{"compound": "strontium selenite (SrSeO3)", "space_group": "P21/m", "system": "substitutional fluorine impurity at the oxygen site, 2e (0.83, 0.25, 0.89)", "method": "r2SCAN with HSE06 band edges", "charge-state transition level (0/+) referenced to the VBM [eV]": 2.70, "charge-state transition level (0/+) under the CBM [eV]": 2.45, "charge-state transition level (-/0) referenced to the VBM [eV]": 2.91, "charge-state transition level (-/0) under the CBM [eV]": 2.24}